Simulation summary

r2SCAN+rVV10 predicts that V6Cr4MoIn intermetallic in Immm, no. 71 has a density of states within about 0.4 eV of the Fermi level of 0.828 states/eV per atom and an energy of mixing from V6Cr5In and V6Mo5In in the Immm structure of 15.42 meV/atom.
HISS gives neutral interstitial selenium in scandium platinum selenide Sc6PtSe2 in P-62m, no. 189 (periodic cell with 27 atoms) a density of states within about 0.4 eV of the Fermi level of 0.501 states/eV per atom.
vdW-DF3-opt1 predicts that NiAs-type AlP in P63/mmc has a density of states within about 0.4 eV of the Fermi level of 0.184 states/eV per atom.
GGA-PBEsol gives a neutral germanium vacancy defect (4-fold site) in strontium zinc aluminum germanide Sr2Zn4AlGe3 in P-4m2, no. 115 (periodic cell with 30 atoms) a density of states within about 0.4 eV of the Fermi level of 0.258 states/eV per atom.
WC gives Sr2CuAu3Sn4 in P1 a density of states within about 0.4 eV of the Fermi level of 0.386 states/eV per atom.
r2SCAN+SOC gives Hf4N5 in I4/m a density of states within about 0.4 eV of the Fermi level of 0.180 states/eV per atom.
r2SCAN+SOC gives a neutral titanium-on-platinum antisite defect (site 1 of 4) in TiPt9Pd2 intermetallic in P4/mmm, no. 123 (periodic cell with 24 atoms) a density of states within about 0.4 eV of the Fermi level of 1.021 states/eV per atom.
optB88-vdW gives a neutral calcium vacancy defect in calcium iridium germanide Ca3Ir4Ge4 in I-43m, no. 217 (periodic cell with 33 atoms) a density of states within about 0.4 eV of the Fermi level of 0.444 states/eV per atom.